crystal & space group & system & functional & remark & ΔE_f [eV atom⁻¹] & experiment \\
\hline
TaWRuNi5 & Amm2 & - & HSE06 & - & -0.13 & - \\
ordered LaP₀.₂As₀.₈ & Immm, orthorhombic & - & MS-PBEl & doubtful: it includes the strain energy of another functional's geometry & -1.64 & - \\
Hf1 In1 Te2 & R3̄m, rhombohedral & - & LDA & doubtful: it includes the strain energy of another functional's geometry & -0.44 & - \\
hafnium dodecaboride (HfB₁₂) & Fm3̄m, cubic & - & SCAN+rVV10 & - & -0.20 & - \\
Ni4 Pt1 Zn1 & Cmmm, orthorhombic & spins ferromagnetic & r2SCAN & doubtful: it includes the strain energy of another functional's geometry & -0.14 & - \\
Pd7Si & Fm-3m & - & PET-OMat-S (machine-learned potential) & - & -0.21 & - \\
hexagonal nickel selenide & P6₃/mmc, hexagonal & - & PBEsol & - & -0.30 & NiSe (phase not stated): formation enthalpy = -14.1 kcal/mol (298 K) \\
Cl6 Mg1 Sn2 & C2/m, monoclinic & - & vdW-DF2 & doubtful: it includes the strain energy of another functional's geometry & -1.62 & - \\